Cs2Ag2TiS4 in P42/mcm was studied in r2SCAN+rVV10, where its ω_max equals 431 cm⁻¹, its average phonon wavenumber equals 165 cm⁻¹, its Debye temperature from the mean phonon frequency equals 317 K, its largest gap in the phonon spectrum equals 92 cm⁻¹, its zero-point vibrational energy equals 30.8 meV/atom and its constant-volume specific heat capacity at 298 K equals 0.317 J/(g K).

Within r²SCAN, Tb(SeO3)Cl in Pnma is found to have an ω_max of 908 cm⁻¹, a maximum ωLO(Γ) of 908 cm⁻¹, an average phonon wavenumber of 303 cm⁻¹, a Debye temperature from the mean phonon frequency of 582 K, a largest gap in the phonon spectrum of 100 cm⁻¹ and a zero-point vibrational energy of 56.4 meV/atom.

Within r2SCAN+rVV10, TlAlS2 in C2/c is found to have an ω_max of 509 cm⁻¹, a maximum ωLO(Γ) of 509 cm⁻¹, an average phonon wavenumber of 208 cm⁻¹, a Debye temperature from the mean phonon frequency of 400 K, a largest gap in the phonon spectrum of 85 cm⁻¹ and a zero-point vibrational energy of 38.8 meV/atom.

Within r2SCAN+rVV10, SrMg5Bi4 in P-3m1 is found to have an ω_max of 275 cm⁻¹, a maximum ωLO(Γ) of 243 cm⁻¹, an average phonon wavenumber of 133 cm⁻¹, a Debye temperature from the mean phonon frequency of 256 K, a largest gap in the phonon spectrum of 0 cm⁻¹ and a zero-point vibrational energy of 24.8 meV/atom.

Within r²SCAN, GdV6Sn6 in P6/mmm is found to have an ω_max of 289 cm⁻¹, an average phonon wavenumber of 164 cm⁻¹, a Debye temperature from the mean phonon frequency of 315 K, a largest gap in the phonon spectrum of 0 cm⁻¹, a zero-point vibrational energy of 30.5 meV/atom and a constant-volume specific heat capacity at 298 K of 0.260 J/(g K).

Within r²SCAN, BaLa2CoS5 in I4/mcm is found to have an ω_max of 392 cm⁻¹, a maximum ωLO(Γ) of 389 cm⁻¹, an average phonon wavenumber of 168 cm⁻¹, a Debye temperature from the mean phonon frequency of 323 K, a largest gap in the phonon spectrum of 67 cm⁻¹ and a zero-point vibrational energy of 31.3 meV/atom.

C6H11O5N in P1 was studied in r2SCAN+rVV10, where its ω_max equals 3462 cm⁻¹ and its maximum ωLO(Γ) equals 3462 cm⁻¹.

Within r²SCAN, MgPtTaO6 in P42nm (remark: may be too low, without LO-TO splitting) is found to have an ω_max of 817 cm⁻¹.

Lu2CdS4 thiospinel was studied in r²SCAN, where its ω_max equals 349 cm⁻¹, its average phonon wavenumber equals 182 cm⁻¹, its Debye temperature from the mean phonon frequency equals 350 K, its largest gap in the phonon spectrum equals 31 cm⁻¹, its zero-point vibrational energy equals 33.9 meV/atom and its constant-volume specific heat capacity at 298 K equals 0.274 J/(g K).

CaBiSbO6 in P-31c was studied in r²SCAN, where its ω_max equals 660 cm⁻¹, its maximum ωLO(Γ) equals 660 cm⁻¹, its average phonon wavenumber equals 357 cm⁻¹, its Debye temperature from the mean phonon frequency equals 685 K, its largest gap in the phonon spectrum equals 76 cm⁻¹ and its zero-point vibrational energy equals 66.4 meV/atom.

CuBe2GaS4 in I-42m was studied in r²SCAN, where its ω_max equals 609 cm⁻¹, its maximum ωLO(Γ) equals 609 cm⁻¹, its average phonon wavenumber equals 303 cm⁻¹, its Debye temperature from the mean phonon frequency equals 582 K, its largest gap in the phonon spectrum equals 24 cm⁻¹ and its zero-point vibrational energy equals 56.4 meV/atom.

Within r2SCAN+rVV10, V3WSe8 in Cm (remark: may be too low, without LO-TO splitting) is found to have an ω_max of 354 cm⁻¹.

Within r²SCAN, Ba2BiTaO6 in R-3 is found to have an ω_max of 776 cm⁻¹, an average phonon wavenumber of 245 cm⁻¹, a Debye temperature from the mean phonon frequency of 471 K, a largest gap in the phonon spectrum of 78 cm⁻¹, a zero-point vibrational energy of 45.6 meV/atom and a constant-volume specific heat capacity at 298 K of 0.282 J/(g K).

Within r²SCAN, barite-type cesium perchlorate is found to have an ω_max of 1185 cm⁻¹, a maximum ωLO(Γ) of 1185 cm⁻¹, an average phonon wavenumber of 428 cm⁻¹, a Debye temperature from the mean phonon frequency of 822 K, a largest gap in the phonon spectrum of 322 cm⁻¹ and a zero-point vibrational energy of 79.7 meV/atom.

Within r2SCAN+rVV10, Sr6Te3Se2S in C2/m is found to have an ω_max of 219 cm⁻¹, a maximum ωLO(Γ) of 219 cm⁻¹, an average phonon wavenumber of 114 cm⁻¹, a Debye temperature from the mean phonon frequency of 219 K, a largest gap in the phonon spectrum of 0 cm⁻¹ and a zero-point vibrational energy of 21.3 meV/atom.

L21 ScPd2In was studied in r²SCAN, where its ω_max equals 232 cm⁻¹, its average phonon wavenumber equals 127 cm⁻¹, its Debye temperature from the mean phonon frequency equals 244 K, its largest gap in the phonon spectrum equals 41 cm⁻¹, its zero-point vibrational energy equals 23.6 meV/atom and its constant-volume specific heat capacity at 298 K equals 0.258 J/(g K).

Within r2SCAN+rVV10, Ba3SiS5 in Pnma is found to have an ω_max of 577 cm⁻¹, a maximum ωLO(Γ) of 577 cm⁻¹, an average phonon wavenumber of 194 cm⁻¹, a Debye temperature from the mean phonon frequency of 373 K, a largest gap in the phonon spectrum of 146 cm⁻¹ and a zero-point vibrational energy of 36.2 meV/atom.

Within r²SCAN, Mg4NF5 in C2/m is found to have an ω_max of 707 cm⁻¹, a maximum ωLO(Γ) of 706 cm⁻¹, an average phonon wavenumber of 330 cm⁻¹, a Debye temperature from the mean phonon frequency of 632 K, a largest gap in the phonon spectrum of 0 cm⁻¹ and a zero-point vibrational energy of 61.3 meV/atom.

ε-Fe2N-type ditungsten carbide was studied in r²SCAN, where its ω_max equals 740 cm⁻¹, its average phonon wavenumber equals 312 cm⁻¹, its Debye temperature from the mean phonon frequency equals 598 K, its largest gap in the phonon spectrum equals 349 cm⁻¹, its zero-point vibrational energy equals 58.0 meV/atom and its constant-volume specific heat capacity at 298 K equals 0.156 J/(g K). Experiment gives W2C (phase not stated) a Debye temperature of 330 K.

Within r²SCAN, Nd2Ti2O5S2 in I4/mmm is found to have an ω_max of 1027 cm⁻¹, a maximum ωLO(Γ) of 1027 cm⁻¹, an average phonon wavenumber of 304 cm⁻¹, a Debye temperature from the mean phonon frequency of 583 K, a largest gap in the phonon spectrum of 93 cm⁻¹ and a zero-point vibrational energy of 56.5 meV/atom.

MgZn2As2 in P-3m1 was studied in r²SCAN, where its ω_max equals 278 cm⁻¹, its maximum ωLO(Γ) equals 273 cm⁻¹, its average phonon wavenumber equals 146 cm⁻¹, its Debye temperature from the mean phonon frequency equals 280 K, its largest gap in the phonon spectrum equals 0 cm⁻¹ and its zero-point vibrational energy equals 27.1 meV/atom.

ZrSnO4 in I-4m2 was studied in r²SCAN, where its ω_max equals 782 cm⁻¹, its maximum ωLO(Γ) equals 770 cm⁻¹, its average phonon wavenumber equals 370 cm⁻¹, its Debye temperature from the mean phonon frequency equals 710 K, its largest gap in the phonon spectrum equals 42 cm⁻¹ and its zero-point vibrational energy equals 68.8 meV/atom.

Li3RuO4 in P2/c was studied in r²SCAN, where its ω_max equals 763 cm⁻¹, its maximum ωLO(Γ) equals 745 cm⁻¹, its average phonon wavenumber equals 376 cm⁻¹, its Debye temperature from the mean phonon frequency equals 722 K, its largest gap in the phonon spectrum equals 0 cm⁻¹ and its zero-point vibrational energy equals 70.0 meV/atom.

Within r2SCAN+rVV10, MgTe in Fm-3m is found to have an ω_max of 286 cm⁻¹, a maximum ωLO(Γ) of 258 cm⁻¹, an average phonon wavenumber of 132 cm⁻¹, a Debye temperature from the mean phonon frequency of 254 K, a largest gap in the phonon spectrum of 25 cm⁻¹ and a zero-point vibrational energy of 24.6 meV/atom. Experiment gives MgTe (phase not stated) a zone-centre LO phonon of 292 cm⁻¹ (300 K, Raman spectroscopy).